Calculated properties

Cs2RbAg3P2 (space group R-3m); r2SCAN+rVV10; mean Bader basin volume (Cs): 35.6 Å³; mean Bader basin volume (Rb): 30.6 Å³; mean Bader basin volume (Ag): 25.3 Å³; mean Bader basin volume (P): 31.9 Å³
Sr3InAlO6 (space group R-3c); r²SCAN; mean Bader basin volume (Sr): 16.0 Å³; mean Bader basin volume (In): 13.1 Å³; mean Bader basin volume (Al): 3.3 Å³; mean Bader basin volume (O): 14.0 Å³
Cu3AuZn3 (space group P-1); r²SCAN; mean Bader basin volume (Cu): 12.3 Å³; mean Bader basin volume (Au): 19.4 Å³; mean Bader basin volume (Zn): 12.2 Å³
Y5SiBi4 (space group I4/m); r2SCAN+rVV10; mean Bader basin volume (Y): 17.3 Å³; mean Bader basin volume (Si): 38.3 Å³; mean Bader basin volume (Bi): 43.5 Å³